Within DFT (LDA), tantala (Ta2O5) (space group Pbam) (+2.4% biaxial strain in the (010) plane, other dimensions held) (remark: doubtful) is found to have a harmonic mean of the directional hole effective masses of 5.438 mₑ.
Within DFT-r2SCAN, Si2GeO6 (space group C2) (+1.6% biaxial strain in the (001) plane) (remark: doubtful) is found to have a harmonic mean of the directional hole effective masses of 3.218 mₑ.
zinc metastannate (ZnSnO3) (space group R32) (-3.6% biaxial strain in the (0001) plane, other dimensions held) was studied in DFT (LDA), where its harmonic mean of the directional hole effective masses equals 1.510 mₑ.
Within DFT-PBE, Na2KSe3 (space group Amm2) (remark: doubtful: the gap is so narrow that the bands may be inverted) is found to have a harmonic mean of the directional hole effective masses of 1.150 mₑ.
LaTeCl (space group P4/nmm) (-3.6% uniaxial strain along [110], other dimensions held) was studied in AM05, where its harmonic mean of the directional hole effective masses equals 0.373 mₑ.
Al2Ga2PAs3 (space group P-4m2) (+0.5% biaxial strain in the (001) plane) was studied in r2SCAN+D3(BJ)-ATM, where its harmonic mean of the directional hole effective masses equals 0.221 mₑ.
cubic CaZrO3 (space group Pm-3m) was studied in DFT (LDA) (remark: doubtful), where its harmonic mean of the directional hole effective masses equals 1.237 mₑ.
Within DFT-PBE, SnSi5C6 (space group P3m1) (-1.5% uniaxial strain along [11-20]) is found to have a harmonic mean of the directional hole effective masses of 0.616 mₑ.
Sn4SSe3 (space group Pm) (+2% uniaxial strain along [001], other dimensions held) was studied in DFT-PBE (remark: doubtful), where its harmonic mean of the directional hole effective masses equals 0.374 mₑ.
Within LAK, cubic perovskite lead metastannate (remark: doubtful) is found to have a harmonic mean of the directional hole effective masses of 1.450 mₑ.
Al5BN6 (space group R3) was studied in WC, where its harmonic mean of the directional hole effective masses equals 0.688 mₑ.
Within AM05, Ag2LiScCl6 (space group Fm-3m) (at 1.5 GPa) is found to have a harmonic mean of the directional hole effective masses of 1.307 mₑ.
GaSc4Y3N8 (space group Pm) was studied in DFT-PBE, where its harmonic mean of the directional hole effective masses equals 0.423 mₑ.
Within DFT-PBEsol, a 2D sheet of Sc2SeTe2 (-1.2% uniaxial strain in its plane, at right angles to a shortest lattice vector) is found to have a harmonic mean of the directional hole effective masses of 0.164 mₑ, an energy difference ΔE with respect to the unstrained lattice of 0.952 meV/atom and a 2D uniaxial stress σ (positive in tension) of -0.870 N/m.
Within r2SCAN+rVV10, Pb4S2TeSe (space group Pm) (remark: doubtful) is found to have a harmonic mean of the directional hole effective masses of 0.241 mₑ.
Within DFT-r2SCAN, AlInZn3O6 (space group R3m) is found to have a harmonic mean of the directional hole effective masses of 1.173 mₑ.
Within DFT-PBE, Lu2InGaO6 (space group P-3m1) (remark: doubtful) is found to have a harmonic mean of the directional hole effective masses of 0.581 mₑ.
Within DFT-PBEsol, Ti2PbBaO6 (space group Pmm2) (remark: doubtful) is found to have a harmonic mean of the directional hole effective masses of 0.883 mₑ.
Within TPSS, epsilon-lutetium(III) sulfide (remark: doubtful: the result may have an error that comes from the set-up or the analysis) is found to have a harmonic mean of the directional hole effective masses of 0.464 mₑ.
SnMg2SiO6 (space group R3) was studied in DFT-PBEsol (remark: doubtful), where its harmonic mean of the directional hole effective masses equals 2.082 mₑ.
Within RPBE+U, VCa3Se4 (space group Pm-3m) is found to have a harmonic mean of the directional hole effective masses of 0.412 mₑ and a largest single-site spin moment (m_max) of 2.766 μ_B.
Within GFN1-xTB (tight binding), Mo2W2SSe7 (space group Cm) (+1.5% biaxial strain in the (100) plane, other dimensions held) is found to have a harmonic mean of the directional hole effective masses of 0.631 mₑ, an energy difference ΔE with respect to the unstrained lattice of 4.767 meV/atom and an average in-plane stress (σxx + σyy)/2 (tensile > 0) of 2.604 GPa.
PbSrHf2O6 (space group Pmm2) (+0.75% shear strain between [010] and [100]) was studied in DFT-PBE (remark: doubtful), where its harmonic mean of the directional hole effective masses equals 1.782 mₑ.
Within LDA+U, TiSnPb2O6 (space group Imm2) is found to have a harmonic mean of the directional hole effective masses of 0.585 mₑ.
Within DFT-r2SCAN, Zn2HgS3 (space group P3m1) (+1% biaxial strain in the (0001) plane, other dimensions held) is found to have a harmonic mean of the directional hole effective masses of 0.439 mₑ, an energy difference ΔE with respect to the unstrained lattice of 1.869 meV/atom and an average in-plane stress (σxx + σyy)/2 (tensile > 0) of 1.465 GPa.
Within RPBE, Cs2LiBiBr6 (space group Fm-3m) (+1% uniaxial strain along [111]) is found to have a harmonic mean of the directional hole effective masses of 1.498 mₑ.
Zn3Sb2S2Cl8 (space group C2/m) was studied in DFT-PBEsol, where its harmonic mean of the directional hole effective masses equals 1.481 mₑ.
Sn2GeSi3N8 (space group Pm) was studied in mBJ (remark: doubtful), where its harmonic mean of the directional hole effective masses equals 2.468 mₑ.
Within GFN1-xTB (tight binding), MoW3Se8 (space group Imm2) (+1% biaxial strain in the (001) plane) is found to have a harmonic mean of the directional hole effective masses of 0.862 mₑ, an energy difference ΔE with respect to the unstrained lattice of 1.489 meV/atom and an average in-plane stress (σxx + σyy)/2 (tensile > 0) of 1.208 GPa.
Within LAK, AlGaN2 (space group P3m1) (-2.4% biaxial strain in the (0001) plane) is found to have a harmonic mean of the directional hole effective masses of 0.743 mₑ.
Within DFT-r2SCAN, Ca2BiNbO6 (space group Amm2) (remark: doubtful) is found to have a harmonic mean of the directional hole effective masses of 1.665 mₑ.
Al3In2As5 (space group C2) (-1.5% biaxial strain in the (001) plane, other dimensions held) was studied in DFT-PBEsol, where its harmonic mean of the directional hole effective masses equals 0.172 mₑ, its energy difference ΔE with respect to the unstrained lattice equals 5.579 meV/atom and its average in-plane stress (σxx + σyy)/2 (tensile > 0) equals -2.450 GPa.